Simulation summary

Task: estimate the PBEsol+D3 result for a 2D slab of BiSbSe2Te (C2/m) (1 layer).
Answer: E_vac − E_CBM 4.57 eV